Computed values

compound	system	method	remark	result
pristine Mo(110)	F atom (bonded to B, and to Mo of the surface; one of 3 alike) of intact adsorbed BF3, coverage 0.89 per nm²	PBEsol ΔSCF on r²SCAN+rVV10 geometries	not checked against measurements	core-level F 1s binding-energy shift (relative to F bonded to B in gaseous BF3, after adding the adsorbate-free surface's work function) -3.94 eV
Ge-I	complex of F in an interstitial position and a substitutional Al impurity, at the measured lattice, charge 0, atom: F with 1 Al at 1.74 Å and 1 Ge at 1.90 Å, part of the defect	r²SCAN ΔSCF	such values missed their lab check, which had only other elements; one k-point can split like atoms by about 0.3 eV	core-level F 1s binding-energy shift (relative to interstitial F at charge -1) 4.16 eV; initial-state part of the F 1s shift (relative to interstitial F at charge -1) 3.31 eV; final-state (screening) part of the F 1s shift (relative to interstitial F at charge -1) 0.85 eV
hydroxylated monoclinic HfO2 (-111) facet with 2.3 terminal OH and 2.3 μ-OH groups per nm²	F atom (bonded to W; F-W 1.86 Å) of intact adsorbed WF6, coverage 0.76 per nm²	HSE06 ΔSCF on r²SCAN+rVV10 geometries	not checked against measurements	core-level F 1s binding-energy shift (relative to F bonded to W in gaseous WF6) -3.44 eV
a-SiO2 functionalized with OH at 4.1 groups/nm²	F atom (bonded to Ta; F-Ta 1.84 Å) of intact adsorbed TaF5, coverage 0.69 per nm²	r²SCAN ΔSCF on r²SCAN+rVV10 geometries	not checked against measurements; one small patch, and a learned potential made the glass; the surface is metastable, as it has a lower form	core-level F 1s binding-energy shift (relative to F bonded to Ta in gaseous TaF5, 1.84 Å from its heavy neighbour) -1.38 eV; initial-state part of the F 1s shift (relative to F bonded to Ta in gaseous TaF5, 1.84 Å from its heavy neighbour) -0.64 eV; final-state (screening) part of the F 1s shift (relative to F bonded to Ta in gaseous TaF5, 1.84 Å from its heavy neighbour) -0.74 eV
H–Si(111) (one Si–H bond per top-layer atom)	F atom (in HF, which has no bond to the surface; bonded to H; donating an H bond to F) of reacted XeF2 (split into Xe (with no bond to the surface), F (on Si) and HF (with H from the slab, with no bond to the surface)), coverage 0.87 per nm²	PBEsol ΔSCF on r²SCAN+rVV10 geometries	not checked against measurements; other products may be lower	core-level F 1s binding-energy shift (relative to F bonded to Xe in gaseous XeF2) -0.35 eV
pristine RuAl(110)	F atom (bonded to Al of the surface) of reacted XeF2 (split into Xe (on Ru), F (on Al) and F (on Al and Ru)), coverage 1.00 per nm²	RPBE ΔSCF on r²SCAN+rVV10 geometries	not checked against measurements; other products may be lower	core-level F 1s binding-energy shift (relative to F bonded to Xe in gaseous XeF2, after adding the adsorbate-free surface's work function) -2.66 eV
4H-SiC(0001) surface whose top silicon atoms each carry one chemisorbed OH	F atom (bonded to Hf) of intact adsorbed HfF4, coverage 1.02 per nm²	r²SCAN ΔSCF on r²SCAN+rVV10 geometries	not checked against measurements; an idealized termination	core-level F 1s binding-energy shift (relative to F bonded to Hf in gaseous HfF4) -3.89 eV; initial-state part of the F 1s shift (relative to F bonded to Hf in gaseous HfF4) -2.60 eV; final-state (screening) part of the F 1s shift (relative to F bonded to Hf in gaseous HfF4) -1.29 eV
bare α-Al2O3(0001)	F atom (in F4Mo; bonded to Mo, and to Al of the surface) of reacted MoF6 (split into F4Mo (on Al and O) and 2 × F (on Al)), coverage 0.73 per nm²	PBEsol ΔSCF on r²SCAN+rVV10 geometries	not checked against measurements; other products may be lower	core-level F 1s binding-energy shift (relative to F bonded to Mo in gaseous MoF6) -2.06 eV
rutile O2Sn	complex of a N substitutional on O and a F substitutional on O, charge 0, atom: F with 3 Sn at 2.11 to 2.27 Å and 1 N at 2.68 Å, part of the defect	HSE06 ΔSCF on r²SCAN geometries	such values missed their lab check, which had only other elements	core-level F 1s binding-energy shift (relative to F on O's site at charge +1) -0.72 eV
(2×2)-O_fcc/Ir(111) at θ_O = 0.25	F atom (bonded to Ir of the surface; accepting an H bond from O) of reacted HF (split into F (on Ir) and H (on O)), coverage 0.98 per nm²	PBEsol ΔSCF on r²SCAN+rVV10 geometries	not checked against measurements; other products may be lower	core-level F 1s binding-energy shift (relative to F bonded to H in gaseous HF, after adding the adsorbate-free surface's work function) -5.93 eV
amorphous Si3N4 surface with 4.3 NH2 and 4.3 NH groups per nm²	F atom (bonded to B; one of 3 alike) of intact adsorbed BF3, coverage 0.86 per nm²	HSE06 ΔSCF on r²SCAN+rVV10 geometries	not checked against measurements; one small patch, and a learned potential made the glass; the surface is metastable, as it has a lower form	core-level F 1s binding-energy shift (relative to F bonded to B in gaseous BF3) -4.77 eV
pristine TiN(100)	F atom (bonded to Ti of the surface; one of 2 alike) of reacted octafluorocyclobutane (split into C4F6 (on Ti) and 2 × F (on Ti)), coverage 0.86 per nm²	RPBE ΔSCF on r²SCAN+rVV10 geometries	not checked against measurements; other products may be lower	core-level F 1s binding-energy shift (relative to F bonded to C in gaseous C4F8, after adding the adsorbate-free surface's work function) -7.99 eV
clean C54-TiSi2(001) slab	F atom (bonded to Si of the surface) of reacted NF3 (split into N (on Si and Ti), F (on Si) and 2 × F (on Ti)), coverage 0.64 per nm²	PBEsol ΔSCF on r²SCAN+rVV10 geometries	not checked against measurements; the thin slab distorts; the surface is metastable, as it has a lower form; other products may be lower	core-level F 1s binding-energy shift (relative to F bonded to N in gaseous NF3, after adding the adsorbate-free surface's work function) -5.50 eV
pristine Cu(111)	F atom (bonded to Mo; F-Mo 1.86 Å) of intact adsorbed MoF6, coverage 1.14 per nm²	r²SCAN ΔSCF on r²SCAN+rVV10 geometries	not checked against measurements; a charge-transfer final state, so the main line may lie higher	core-level F 1s binding-energy shift (relative to F bonded to Mo in gaseous MoF6, after adding the adsorbate-free surface's work function) -5.23 eV; final-state (screening) part of the F 1s shift (relative to F bonded to Mo in gaseous MoF6, after adding the adsorbate-free surface's work function) -3.05 eV
bare CoSi2(111), ending in a Si-Co-Si trilayer	F atom (bonded to C; F-C 1.37 Å; one of 4 alike) of intact adsorbed hexafluorobutadiene, coverage 0.91 per nm²	RPBE ΔSCF on r²SCAN+rVV10 geometries	not checked against measurements; at best metastable, as a reacted form is lower	core-level F 1s binding-energy shift (relative to F bonded to C in gaseous C4F6, 1.31 Å from its heavy neighbour, after adding the adsorbate-free surface's work function) -3.63 eV
bare cubic TaN(100), distorted	F atom (bonded to Ta of the surface; one of 2 alike) of reacted octafluorocyclobutane (split into C4F6 (on Ta) and 2 × F (on Ta)), coverage 0.65 per nm²	r²SCAN ΔSCF on r²SCAN+rVV10 geometries	not checked against measurements; the thin slab distorts; the surface is metastable, as it has a lower form; the slab is probably too thin, so it may be 0.4 eV off; other products may be lower	core-level F 1s binding-energy shift (relative to F bonded to C in gaseous C4F8, after adding the adsorbate-free surface's work function) -7.04 eV; initial-state part of the F 1s shift (relative to F bonded to C in gaseous C4F8, after adding the adsorbate-free surface's work function) -3.71 eV; final-state (screening) part of the F 1s shift (relative to F bonded to C in gaseous C4F8, after adding the adsorbate-free surface's work function) -3.33 eV
hydrogen-passivated Si0.5Ge0.5(100)-2×1 surface (one H on each dimer atom)	F atom (bonded to Si of the surface) of reacted NF3 (split into F2N (on Ge) and F (on Si)), coverage 0.82 per nm²	HSE06 ΔSCF on r²SCAN+rVV10 geometries	not checked against measurements; one random arrangement of the alloy; other products may be lower	core-level F 1s binding-energy shift (relative to F bonded to N in gaseous NF3) -4.67 eV
a-InGaZnO4 functionalized with OH at 6.9 groups/nm²	F atom (no bond to the surface; accepting an H bond from O) of reacted NF3 (split into FNO (with O from the slab, with no bond to the surface), F (on Ga and Zn) and F (on Ga)), coverage 0.86 per nm²	HSE06 ΔSCF on r²SCAN+rVV10 geometries	not checked against measurements; one small patch, and a learned potential made the glass; the surface is metastable, as it has a lower form; other products may be lower; less sure, as electrons probably drifted into a level that the hole pulls down	core-level F 1s binding-energy shift (relative to F bonded to N in gaseous NF3) -5.75 eV
Ru(0001) with one hcp-bound O atom per four top-layer Ru atoms (2×2 periodicity)	F atom (bonded to Ru of the surface) of reacted NF3 (split into FN (on Ru) and 2 × F (on Ru)), coverage 0.99 per nm²	RPBE ΔSCF on r²SCAN+rVV10 geometries	not checked against measurements; other products may be lower	core-level F 1s binding-energy shift (relative to F bonded to N in gaseous NF3, after adding the adsorbate-free surface's work function) -7.52 eV
hexagonal GaN	F in an interstitial position, charge +1, atom: F with 1 N at 1.52 Å and 1 Ga at 1.92 Å, part of the defect	PBEsol ΔSCF on r²SCAN geometries	such values missed their lab check, which had only other elements; less sure, as charge may have moved towards the hole	core-level F 1s binding-energy shift (relative to F on N's site at charge +2) -0.16 eV
bare NiSi (010) substrate (Pnma axes, b < a, c)	F atom (bonded to W, and to Si of the surface; F-W 2.13 Å, F-surface Si 1.83 Å) of intact adsorbed WF6, coverage 0.89 per nm²	RPBE ΔSCF on r²SCAN+rVV10 geometries	not checked against measurements; the thin slab distorts; the surface is metastable, as it has a lower form; partly dissociated, with a bond stretched by over 18%; at best metastable, as a reacted form is lower	core-level F 1s binding-energy shift (relative to F bonded to W in gaseous WF6, after adding the adsorbate-free surface's work function) -3.62 eV
cubic O3Sc2	F substitutional on O, charge -1, atom: F with 4 Sc at 2.14 to 2.60 Å and 4 O at 2.67 to 2.76 Å, part of the defect	PBEsol ΔSCF on r²SCAN geometries	such values missed their lab check, which had only other elements	core-level F 1s binding-energy shift (relative to F on O's site at charge +1) -0.84 eV
pristine W(110)	F atom (bonded to 3 W of the surface) of reacted MoF6 (split into F4Mo (on W) and 2 × F (on W)), coverage 0.88 per nm²	RPBE ΔSCF on r²SCAN+rVV10 geometries	not checked against measurements; other products may be lower	core-level F 1s binding-energy shift (relative to F bonded to Mo in gaseous MoF6, after adding the adsorbate-free surface's work function) -3.38 eV
bare MgO(100)	F atom (bonded to C, and to Mg of the surface; one of 2 alike) of intact adsorbed CF2, coverage 0.71 per nm²	HSE06 ΔSCF on r²SCAN+rVV10 geometries	not checked against measurements; at best metastable, as a reacted form is lower	core-level F 1s binding-energy shift (relative to F bonded to C in gaseous CF2) -4.99 eV
bare Co(0001)	F atom (bonded to Mo, and to Co of the surface; one of 3 alike) of intact adsorbed MoF6, coverage 1.19 per nm²	PBEsol ΔSCF on r²SCAN+rVV10 geometries	not checked against measurements; at best metastable, as a reacted form is lower	core-level F 1s binding-energy shift (relative to F bonded to Mo in gaseous MoF6, after adding the adsorbate-free surface's work function) -3.80 eV